Crystal	Space group	System	Functional	Remark	Result
amorphous Ga-Zn oxide (Ga:Zn = 2:1)	-	O atom (bonded to 3 Ga; to 2 Ga and 1 Zn without the defect; 1.49 Å from the defect) at an O vacancy (charge +2; the missing O was bonded to 3 Ga; nearest metals Ga at 1.7 Å, Ga at 1.9 Å, Ga at 2.5 Å, Ga at 3.3 Å and Zn at 3.3 Å)	r2SCAN meta-GGA	not checked against measurements; a learned potential made the glass; includes a lasting rearrangement of the glass; without the cell's charged background, about 0.2 eV higher per unit of positive charge; with the core hole its sign may differ	initial-state O 1s binding-energy shift (relative to its element's mean in the defect-free film) 1.09 eV; initial-state O 1s binding-energy shift (relative to the same atom without the defect) 1.08 eV
initial intermediate in the rupture of the Si-N bond of Si(OH)3-NH2, a molecular model of silicon nitride, by the HF2⁻ anion in water	-	1 further explicit water, etchant at 1 mol/L, associative path; at this point: adduct	ωB97M-V/SMD//B3LYP-D4	-	Si-N Wiberg bond order (bond to the leaving group) 0.74; intrinsic atomic orbital charge on the central Si 1.87 e; intrinsic atomic orbital charge on the leaving N -1.03 e; Si-F Wiberg bond order (new bond) 0.47
amorphous indium-gallium oxide (1:2 In:Ga)	-	O atom (bonded to 1 In and 2 Ga; 3.83 Å from the defect) at interstitial H (charge +1; as a hydroxyl; nearest metals Ga at 2.4 Å, Ga at 2.5 Å, In at 3.0 Å, Ga at 3.2 Å and Ga at 3.3 Å)	r2SCAN meta-GGA	such values missed their lab check; a learned potential made the glass; includes a lasting rearrangement of the glass	quadrupole coupling C_Q of ¹⁷O 5.26 MHz; field-gradient asymmetry η 0.33
aqueous cleavage of the Si-O bond of Si(OH)3-OPO(OH)2 (a cluster model of phosphosilicate glass) by HF with HCl	-	3 further explicit waters, etchant at 1 mol/L, its parts already together, an alternative to the lowest path found, associative path	LC-ωPBE-D3(BJ)/SMD//B3LYP-D4	this method missed its lab check	Gibbs energy barrier at 25 °C (largest rise from the reactants or any minimum reached first) 50.7 kJ/mol
aqueous cleavage of the Si-O bond of Si(OH)3-OB(OH)3⁻ (a cluster model of borosilicate glass) by HF with HCl	-	3 further explicit waters, etchant at 1 mol/L, its parts already together, associative path	LC-ωPBE-D3(BJ)/SMD//B3LYP-D4	this method missed its lab check; in ωB97M-V/SMD it lies below a neighboring minimum, so is no barrier from that side	Gibbs energy of the second transition state relative to the separated reactants (H transfer, 25 °C) -7.2 kJ/mol; Gibbs energy of the fourth transition state relative to the separated reactants (H transfer, 25 °C) -7.8 kJ/mol
In-Ga-Zn oxide (amorphous, 2:3:1 metal atomic ratio)	-	O atom (neighbours Ga at 1.92 Å (which has 5 O), In at 2.13 Å (6 O), In at 2.19 Å (6 O), Zn at 2.36 Å (5 O)), defect-free, quenched sample 5, rearranged to a lower form, 1 eV broadening, energy scale calibrated to ZnO's measured peak	r2SCAN with a full core hole	such values missed their lab check; a learned potential made the glass	onset of the O K-edge absorption (where the cross-section reaches 0.25 Mb) 531.61 eV; centroid of the O K-edge absorption (over 528 to 548 eV) 538.44 eV; peak energy of the O K-edge absorption (1st of 4 peaks) 533.5 eV; peak energy of the O K-edge absorption (2nd of 4 peaks) 538.4 eV; peak energy of the O K-edge absorption (3rd of 4 peaks) 540.6 eV; peak energy of the O K-edge absorption (4th of 4 peaks) 545.8 eV
amorphous HfO2 with 6.7 OH per nm²	-	surface Hf atom (bonded to 7 O; 2.6 Å below the adsorbate-free surface's top heavy atom) beside intact adsorbed Ta(NMe2)5, coverage 0.84 per nm²	PBEsol ΔSCF on r2SCAN+rVV10 geometries	its lab check passed, but had no case like this; one small patch, and a learned potential made the glass; a bond of the surface opens; less sure for a transition metal in a compound	core-level Hf 4f7/2 binding-energy shift (relative to the substrate's own line) 0.46 eV
C	Fd-3m	Be on C's site next to Si on C's site, in its lowest form at each charge	r2SCAN meta-GGA	-	lowest principal value of the elastic dipole (positive if it expands the crystal) (charge 0) 0.7 eV; middle principal value of the elastic dipole (positive if it expands the crystal) (charge 0) 37.3 eV; highest principal value of the elastic dipole (positive if it expands the crystal) (charge 0) 37.3 eV
gas-phase abstraction Al(CH3CH(CH3)O)(CH3)2 + F → Al(CH3CH(CH3)O)(CH2)(CH3) + HF	-	-	PBE0-D3(BJ)//ωB97X-D3(BJ)	the same calculation in ωB97M-V missed its lab check on activation energies; the saddle lies below the separated products	activation enthalpy at 298 K (from separated reactants, doublet path) -182.4 kJ/mol
an As dangling bond (backed by two Ga) near the interface of Al2O3 on As-terminated GaAs(001)	-	0.7 Å into the GaAs from interface 1, the upper As-terminated (001) face of GaAs against Al2O3, total charge 0, reaction: among the atoms of As-H + H2O, a step that breaks As-H and O-H and forms As-As, Al-O and H-H	HSE06 + transition-state theory with a kT/h prefactor	one path at one site in one model; a more direct path may be much lower; not checked against measurements	log10 of the zero-point-corrected forward rate per second (at 125 °C) 9.7; log10 of the zero-point-corrected forward rate per second (at 400 °C) 11.2; log10 of the zero-point-corrected reverse rate per second (at 125 °C) 0.4; log10 of the zero-point-corrected reverse rate per second (at 400 °C) 5.7
SiMe4 adsorbed on bare bixbyite Y2O3(111)	-	coverage 0.52 per nm², intact	r2SCAN+rVV10	-	deformation energy of the surface 0.02 eV; deformation energy of the adsorbate 0.03 eV; interaction energy of the deformed adsorbate and surface -0.85 eV; nonlocal dispersion term of the adsorption energy -0.37 eV
cubic SrTiO3 (Pm-3m) with a 4.17% F fraction on the O sublattice (2.1×10²¹ cm⁻³)	-	periodic array of neutral dopants, at the undoped r2SCAN lattice, no spin-orbit coupling	r2SCAN meta-GGA	not checked against measurements; forms that distort the whole host were lower	Fermi level above the conduction band edge (undoped host with as many electrons in rigid bands) 0.220 eV; density of states at the Fermi level (undoped host with as many electrons in rigid bands) 1.6e+22 per eV per cm³